First-principles data

Hf2Ni2Ga, (101) film, about 12 Å thick (on the ordered crystal's own axes), with Fe for the outermost Ni by HSEsol => E_vac − E_F 3.54 eV
orthorhombic SrSnS2 (strontium tin sulfide) (Pmn2_1), (110) surface plane, 11.7 Å film by WC => ionisation energy 2.88 eV
orthorhombic intermetallic Ta2Al3 (Fdd2) by BEEF-vdW (remark: doubtful: it includes the strain energy of another functional's geometry) => heat of formation -0.21 eV per atom [experiment: Ta2Al3 (phase not stated): formation enthalpy = -94.6 kJ/mol, or -0.196 eV/atom (298 K, Knudsen effusion mass spectrometry)]
monoclinic Bi2Sb2STe5 (P2/m), isolated sheet, 1 layer by TASK => ionisation energy 5.23 eV